First-principles data

formula; space group; case; theory; remark; result
PtSbSe; P3m1, #156; As at the Sb position, 1 out of 9; r²SCAN; -; density of states within about 0.4 eV of the Fermi level 0.415 states/eV per atom
face-centered cubic Zr; -; substitutional Ti impurity, 1 out of 27; r2SCAN+SOC; -; density of states within about 0.4 eV of the Fermi level 1.410 states/eV per atom
Ba4Ge2O; P21/m; -; r2SCAN+SOC; -; density of states within about 0.4 eV of the Fermi level 0.289 states/eV per atom
NbNiSn; P6₃/mmc, #194; neutral Sn-on-Nb antisite defect, supercell of 36 atoms; GGA-PBEsol; -; density of states within about 0.4 eV of the Fermi level 0.755 states/eV per atom
B2 RhAl; -; Ru at the Al position, 12.5% Ru doping; WC; -; "density of states within about 0.4 eV of the Fermi level 0.661 states/eV per atom; spin polarisation near the Fermi level -10.43 %; largest spin moment on one atom 0.654 μB"
Ca₃Pd₂In₃Ge; P31m, #157; neutral interstitial Ca, supercell of 27 atoms; r²SCAN; -; density of states within about 0.4 eV of the Fermi level 0.398 states/eV per atom
Ni₃PtPd₃Al; C2/c, #15; -; HSE; doubtful; density of states within about 0.4 eV of the Fermi level 0.301 states/eV per atom
NpSi3; P4/mmm; neutral Si vacancy (site 2 of 2), 32-atom cell; HSE; -; "density of states within about 0.4 eV of the Fermi level 0.405 states/eV per atom; spin polarisation near the Fermi level -1.00 %; largest spin moment on one atom 3.182 μB"
ZrPdAg; P4/nmm, #129; -; HSE; -; density of states within about 0.4 eV of the Fermi level 0.468 states/eV per atom
Ni4Cu3Al7; Amm2; -; HISS; -; density of states within about 0.4 eV of the Fermi level 0.183 states/eV per atom
rock-salt TiC; Fm-3m; Gd substituting for Ti, 1 in 16; HSE; -; "density of states within about 0.4 eV of the Fermi level 0.119 states/eV per atom; spin polarisation near the Fermi level 1.60 %; net spin moment of the cell 6.879 μB; largest spin moment on one atom 6.881 μB"
Ti₆NO₂; P3̄1m, #162; neutral O vacancy defect, supercell of 27 atoms; r²SCAN; -; density of states within about 0.4 eV of the Fermi level 0.622 states/eV per atom
Ta₂W₃Mo₂; C2/m, #12; neutral Ta-on-W antisite defect (14-fold site), supercell of 28 atoms; LDA; -; density of states within about 0.4 eV of the Fermi level 0.570 states/eV per atom
SrIr₂B₂; Fddd, #70; Al at the B position, 1 out of 12; HSE; -; density of states within about 0.4 eV of the Fermi level 0.128 states/eV per atom
CrFeAs; P6̄2m, #189; Nb at the Cr position, 1 out of 9; GGA-PBEsol; not the ground state; "density of states within about 0.4 eV of the Fermi level 1.015 states/eV per atom; spin polarisation near the Fermi level 19.57 %; net spin moment of the cell 14.03 μB; largest spin moment on one atom 1.978 μB"
MoCr₄Pt; F4̄3m, #216; Mn at the Cr position, 1 out of 16; BEEF-vdW; -; density of states within about 0.4 eV of the Fermi level 1.001 states/eV per atom